Calculated properties

## [Pt(CH3N5)(OH)(H2O)2]⁺ in aqueous solution, square planar, singlet, ligand bound by 1 ring N, protonated at ring N; ligand, in any protonation state: 5-aminotetrazolate
ωB97M-V/SMD//B3LYP-D4 with no outer waters results
WBI(Pt–N_ring): 0.49
Wiberg index for the platinum–hydroxide bond: 0.55
lowest Pt–O(H2O) WBI: 0.29
maximum Pt–OH₂ Wiberg bond index: 0.30

## aqueous [Pt(C3H4N2)(H2O)3]²⁺, square planar, singlet, ligand bound by 1 ring N, protonated at ring N; ligand, in any protonation state: imidazole
ωB97M-V/SMD//B3LYP-D4 with no outer waters results
WBI(Pt–N_ring): 0.53
lowest Pt–O(H2O) WBI: 0.30
maximum Pt–OH₂ Wiberg bond index: 0.37

## [Pt(C2H3N3)(OH)(H2O)2]⁺ in aqueous solution, square planar, singlet, ligand bound by 1 ring N, protonated at ring N; ligand, in any protonation state: 1,2,4-triazole
ωB97M-V/SMD//B3LYP-D4 with no outer waters results
WBI(Pt–N_ring): 0.50
Wiberg index for the platinum–hydroxide bond: 0.57
lowest Pt–O(H2O) WBI: 0.27
maximum Pt–OH₂ Wiberg bond index: 0.29